Calculated properties

- Bi2AuS (P4/mmm, #123), non-spin-polarized: r²SCAN+rVV10 formation energy from the elements -0.08 eV atom⁻¹
- CrTi7C8 (Fm-3m, #225): DFT (r2SCAN) calculated density 5.04 g/cc, energy relative to competing phases 31 meV per atom, crystal binding energy relative to isolated atoms 6.89 eV atom⁻¹, DOS(E_F) 0.34 per eV per atom
- Ti3AlO6 (P2_1/c, #14): DFT (r2SCAN) net magnetization 0.00 μ_B/atom
- Mn3MoSm2Ge4 (Pm, #6): DFT (r2SCAN) average volume per atom 19.3 Å3/atom
- InHg2AgTe4 (001) (P-42m, #111): DFT (r2SCAN) ionization potential (IP) 5.30 eV
- VSi2O6 (C2/c): r²SCAN+U spin-spiral stabilization energy relative to the most stable collinear configuration 0.0 meV per magnetic atom, fraction of the spin-twist energy cost canceled by competing exchange interactions 0.00 %, spin-spiral turn angle between the closest neighbors that turn, measured from collinear alignment 0.00 deg, spin rotation per unit length along the spiral propagation direction 0 ° per nm
- Rh3F4 (P-1, #2): DFT (r2SCAN) average volume per atom 12.3 Å3/atom
- TaMnFe3Ge (P63mc), double counting: fixed, kelvin: 600: r²SCAN+DMFT at 600 K with a fixed double counting magnetic-ion contribution to the states at the poorer edge of the DMFT gap (0 if there is no gap or a wide band sets it) 0.00 %